DFT results

| formula | system | theory | remark | result |
|---|---|---|---|---|
| O vacancy near an interface of the HfO$_{2}$/SiO$_{2}$/Si(001) stack | interface 3 (2nd SiO$_{2}$/HfO$_{2}$) + 4.6 Å into a-HfO$_{2}$, site with 3 bonded Hf | HSE | one site in one model; includes a wider rearrangement of the stack; not converged with the cell's size; a lower structure may be missing; this method missed its lab check | transition level above valence band of Si (+2/0) 0.77 eV; transition level below conduction band of Si (+2/0) 0.36 eV; transition level above valence band of amorphous HfO2 (+2/0) 3.99 eV; transition level below conduction band of amorphous HfO2 (+2/0) 1.56 eV; transition level above valence band of amorphous SiO2 (+2/0) 4.63 eV; transition level below conduction band of amorphous SiO2 (+2/0) 2.85 eV |
| a Si vacancy near the interface of Si3N4 on Si(001) | 3.8 Å into the Si from interface 1 | HISS | one site in one model; the defect moves or rebonds away from this site; includes a wider rearrangement of the stack; its rebonding leaves an atom further out short of a bond; the same calculation in HSE06 missed its lab check | transition level above valence band of Si (-1/-2) 1.31 eV |
| interstitial H near the interface of Si2N2O on Si(001) | 0.4 Å into the amorphous Si2N2O from interface 2, bonded to 1 N at charge +1, bonded to 1 N at charge -1 | HSE | one site in one model; one charge is only metastable; the H stays a proton, with its electrons on the stack's own atoms; this method missed its lab check | transition level above valence band of Si (+1/0) 1.83 eV; transition level below conduction band of Si (+1/0) -0.71 eV; transition level above valence band of amorphous Si2N2O (+1/0) 3.60 eV; transition level below conduction band of amorphous Si2N2O (+1/0) 1.41 eV; transition level above valence band of Si (+1/-1) 1.37 eV; transition level below conduction band of Si (+1/-1) -0.24 eV |
| an O vacancy near the interface of ZrO2/SiO2 on Si(001) | 3.7 Å into the amorphous ZrO2 from interface 3, the second interface of SiO2 with ZrO2, at a site bonded to 3 Zr | HISS | one site in one model; a metastable level in HSE06; the same calculation in HSE06 missed its lab check | transition level above valence band of Si (+1/0) 0.74 eV |
| interstitial H in the SiO$_{2}$/Si(001) interface region | 0.6 Å inside a-SiO$_{2}$ from interface 1, Si coordination number 2 (q = +1) and 1 (q = -1) | TASK | one site in one model; a metastable level in HSE06; its rebonding leaves an atom further out short of a bond; its depth differs with its charge; the same calculation in HSE06 missed its lab check | transition level above valence band of Si (+1/0) 0.58 eV |
| interstitial O in the HfO$_{2}$/Si(001) interface region | 0.7 Å into the Si from interface 1, the upper (001) face of Si against HfO2, bonded to 2 Si at charge 0, bonded to 1 Hf + 2 Si at charge -2 | r²SCAN | one site in one model; one charge is only metastable; not converged with the cell's size; the same calculation in HSE06 missed its lab check | transition level above valence band of Si (0/-1) 2.07 eV |
| O-vacancy–2H complex near the interface of a Si$_{4}$O$_{5}$N$_{2}$ overlayer on Si(001) | in the amorphous Si$_{4}$O$_{5}$N$_{2}$, 4.7 Å away from interface 1 | HISS | one site in one model; a metastable level in HSE06; the passivant doesn't stay bonded at the defect; the same calculation in HSE06 missed its lab check | transition level above valence band of Si (+2/+1) 0.25 eV |